{"formula": "barium aluminum selenide (BaAl2Se4)", "sg": "I422, tetragonal", "xc": "GLLB-SC", "calculated excess of the least direct gap over the band gap in GLLB-SC [eV]": 0.12}
{"formula": "orthorhombic dicalcium silicide", "xc": "GLLB-SC", "calculated excess of the least direct gap over the band gap in GLLB-SC [eV]": 0.00}